DFT results

reaction Co(Me-amd)2* → Co(CH3NC(CH3)NCH2)(Me-amd)* + H* on Co/Si-terminated CoSi(100) precovered with 5.1 CH3 per nm², 1.56 nm² cell, Me-amd: N,N'-dimethylacetamidinate
functional: r2SCAN+rVV10//rev-vdW-DF2
remark: the same calculation in rev-vdW-DF2 missed its lab check on clean surfaces' barriers; the slab's lower magnetic state isn't used; may be bound too weakly, as this method favours another spin
transition-state energy referenced to the vapour-phase reactant: -1.71 eV

formation of HCO* and OH* from HCOOH* on rhodium (111) precovered with PF3 at an areal density of 3.0 × 10¹⁴ cm⁻², cell cross-section 1.01 nm^2
functional: r2SCAN+rVV10//rev-vdW-DF2
remark: the same calculation in rev-vdW-DF2 missed its lab check on clean surfaces' barriers; the barrier may be too high, as the path starts above the reactants' lowest state; any barrier to entering the layer is left out; the slab's lower magnetic state isn't used
transition-state energy referenced to the vapour-phase reactant: -0.51 eV

SiH4(a) → SiH3(a) + H(a) on Si-terminated t-MoSi2(112) predosed to a coverage of 9.7 F atoms/nm², cell cross-section 1.24 nm^2
functional: RPBE//rev-vdW-DF2
remark: the barrier may be too high, as the path starts above the reactants' lowest state; the surface itself rearranges; the layer rearranges into a higher form than its reference, and a lower one may exist; may include a further rebuilding of the surface
transition-state energy referenced to the vapour-phase reactant: 1.48 eV
coverage-induced shift of the transition-state energy from its clean-surface value, both relative to the gas phase: 0.78 eV

reaction Mo(CH2CHCH2)Cp(CO)2* → Mo(CH2CHCH2)(CO)2* + (Cp)* on Mo(321)
functional: RPBE//rev-vdW-DF2
transition-state energy referenced to the vapour-phase reactant: -1.91 eV

the reaction Ni(tmeda)Cl2* → Ni(CH3N(CH3)CH2CHN(CH3)CH3)Cl2* + H* on Al/Ni-terminated NiAl(110) precovered with 21.9 Ni per nm², 1.64 nm² cell, tmeda: tetramethylethylenediamine
functional: r2SCAN+rVV10//rev-vdW-DF2
remark: the same calculation in rev-vdW-DF2 missed its lab check on clean surfaces' barriers; may include the slab's own magnetism; the barrier may be too low, as DFT didn't follow the whole path; may be bound too weakly, as this method favours another spin
transition-state energy referenced to the vapour-phase reactant: -1.23 eV
coverage-induced shift of the transition-state energy from its clean-surface value, both relative to the gas phase: -2.06 eV

reaction Ir(acac)(CO)2* → Ir(CH3C(O)CC(CH3)O)(CO)2* + H* on Ir(211) precovered with 1.6 acac per nm², 1.82 nm² cell, acac: acetylacetonate
functional: RPBE//rev-vdW-DF2
remark: the layer has a lower arrangement that the search missed; the layer rearranges into a higher form than its reference, and a lower one may exist; the search may have missed a lower arrangement of the layer
transition-state energy referenced to the vapour-phase reactant: -0.34 eV
coverage-induced shift of the transition-state energy from its clean-surface value, both relative to the gas phase: 0.70 eV

the reaction Ru(acac)2(CO)2* → Ru(acac)(CO)2* + acac* on Ru(10-15) precovered with 5.9 Si per nm², 1.69 nm² cell, acac: acetylacetonate
functional: RPBE//rev-vdW-DF2
remark: DFT didn't follow the whole path
transition-state energy referenced to the vapour-phase reactant: 1.53 eV

the reaction PtCl2(CO)2* → PtCl2(CO)* + CO* on Si-terminated PtSi(011) (axes b < a < c) precovered with 3.8 CH3 per nm², 1.58 nm² cell
functional: r2SCAN+rVV10//rev-vdW-DF2
remark: the same calculation in rev-vdW-DF2 missed its lab check on clean surfaces' barriers; only an estimate, as no saddle converged; further bonds break past the saddle
transition-state energy referenced to the vapour-phase reactant: -1.92 eV

dissociation of adsorbed HCl into adsorbed Cl and H on the Si-terminated (112) surface of tetragonal WSi2 at an initial nitrogen coverage of 7.2 atoms/nm², cell cross-section 1.24 nm^2
functional: rev-vdW-DF2
remark: this method missed its lab check on clean surfaces' barriers; the saddle has no imaginary mode on a rigid slab; the surface itself rearranges; any barrier to entering the layer is left out
transition-state energy referenced to the vapour-phase reactant: -0.20 eV

MoO2Br2* → MoOBr2* + O* on H-precovered, Si-terminated Mo3Si(110) (14.8 H/nm²), cell cross-section 1.35 nm^2
functional: rev-vdW-DF2
remark: this method missed its lab check on clean surfaces' barriers; the barrier may be too high, as the path starts above the reactants' lowest state; the layer rearranges into a higher form than its reference, and a lower one may exist
transition-state energy referenced to the vapour-phase reactant: -1.71 eV
coverage-induced shift of the transition-state energy from its clean-surface value, both relative to the gas phase: 0.90 eV

the reaction Ni(CH2CHCH2)2* → Ni(CH2CHCH2)* + CH2CHCH2* on Ni-terminated δ-Ni2Si(100) (axes b < a < c) precovered with 5.7 Cl per nm², 1.05 nm² cell
functional: RPBE//rev-vdW-DF2
remark: the saddle has no imaginary mode on a rigid slab; close to its periodic image, so may depend on the cell's size
transition-state energy referenced to the vapour-phase reactant: 1.27 eV

AlH(CH3)2* → AlH(CH3)* + CH3* step on a mixed Al/Ir-terminated IrAl(110) slab carrying 2.9 co-adsorbed PF3 per nm², cell cross-section 1.02 nm^2
functional: optB88-vdW//rev-vdW-DF2
remark: the same calculation in rev-vdW-DF2 missed its lab check on clean surfaces' barriers; the layer rearranges into a higher form than its reference, and a lower one may exist
transition-state energy referenced to the vapour-phase reactant: -2.17 eV